1. NiAl5 [P4/mmm]: DFT-r2SCAN formation energy -0.2 eV/atom
2. monoclinic TlMgVCl6 [C2/c]: r²SCAN+U+rVV10 E_hull 27 meV per atom, density ρ 3.38 g/cm³, SOC-corrected formation energy -1.613 eV/atom
3. orthorhombic ordered Ba0.5Ca0.5Ge [Pnma]: DFT-r2SCAN formation energy -0.7 eV/atom
4. orthorhombic La3Pd4As4 [Immm]: DFT-r2SCAN real part of the relative permittivity at 633 nm 4.9, ε″(633 nm) 15
5. Pd4Cu5Ag [P4/mmm]: DFT-r2SCAN formation energy -0.1 eV/atom
6. orthorhombic NaCaBeSi2O6F [P2_12_12_1]: r²SCAN shifted to the HSE06 gap direct-transition absorption onset at α = 1 × 10⁴ cm⁻¹ 7.72 eV, computed absorption onset relative to the band gap 0.43 eV, direct-transition absorption onset at α = 10 × 10⁴ cm⁻¹ 8.68 eV, direct absorption coefficient at 589 nm 0.00 per μm, ideal solar conversion efficiency of a 0.5 micron thick PV cell without phonon-assisted absorption 0.0 %
7. cubic TiCoPtGa [F-43m]: DFT-r2SCAN CIELAB lightness L* 78, CIE 1976 a* coordinate -3, CIELAB b* (+ yellow, − blue) 3, C*_ab 4
8. cubic ordered InSb0.75As0.25 [P-43m]: r²SCAN+rVV10 bulk/shear modulus ratio 2.08, longitudinal speed of sound 3.75 km s⁻¹, transverse sound velocity 2.03 km s⁻¹, average sound speed v_avg 2.27 km s⁻¹, Debye temperature 210 K, minimum lattice contribution to the thermal conductivity 0.42 W/m·K